| compound | symmetry | case | functional | remark | result | measured |
|---|---|---|---|---|---|---|
| HoAgSe2 | No. 10 | - | HSE | 4f levels left out | computed E_g 2.4 eV | - |
| La2Pt3Ge5 | No. 72 | - | GGA-PBEsol | - | direction-averaged CLTE (PBEsol, full QHA, T = 300 K) 13.5 10⁻⁶/K; fraction of the positive expansion contribution compensated by NTE modes (mode Grüneisen parameter γ_i < 0) at 300 K, calculated with PBEsol 0.0 % | - |
| PbIBr | Pnma | - | r²SCAN+rVV10 | - | bulk modulus B_0 19 GPa | - |
| CaLaH5 | No. 123 | - | r²SCANh | - | magnetic moment 0.0 μ_B/atom | - |
| CaMoN2 | No. 160 | - | r²SCAN | - | mean atomic volume 11 Å³ per atom | - |
| BaSnS2 | P21/c | - | HSE | - | computed E_g^dir 2.54 eV | band gap 2.4 eV (monoclinic) |
| SrTh2I6 | No. 164 | - | r²SCAN+rVV10 | - | mean atomic volume 39 Å³ per atom | - |
| cubic spinel lithium manganate | - | - | GGA-PBE | - | magnetic moment 1.0 μ_B/atom | - |
| Li2AgF4 | No. 14 | - | r²SCAN | - | computed E_g 0.8 eV | - |
| LaTiTaO6 | No. 149 | - | r²SCAN | - | volumetric mass density 6.32 g/cm³; energy relative to competing phases 21 meV/atom; E_coh 7.19 eV atom⁻¹ | - |
| Cs2Rh2F13 | No. 2 | - | r²SCAN | - | mean atomic volume 17 Å³ per atom | - |
| LiCuFe2S4 | Pc | - | r²SCAN | - | E_f -0.7 eV atom⁻¹ | - |
| MnNbO4 | No. 113 | - | r²SCAN | - | magnetic moment 0.0 μ_B/atom | - |
| NbSeBr | No. 2 | no spin | r²SCAN | - | computed E_g 0.1 eV | - |
| calcium silicon nitride | No. 122 | - | r²SCAN | - | volumetric mass density 3.33 g/cm³; E_coh 5.51 eV atom⁻¹ | - |
| MnThTe3 | No. 63 | - | r²SCAN+rVV10 | - | maximum on-site magnetic moment 4.36 μ_B; net magnetization 0.00 T; min(E_non-FM) − E_FM -20 meV per magnetic atom | - |